DFT results

| Formula | Symmetry | Case | Functional | Average nearest-neighbor distance [Å] | Extent of the slab's atomic coordinates along the surface normal [Å] | min. internuclear distance [Å] |
|---|---|---|---|---|---|---|
| Pd1 S1 Se1 | P2<sub>1</sub>/c | (010) surface, thickness t = 8.6 Å | DFT (PBEsol) | 2.262 | 7.722 | 2.067 |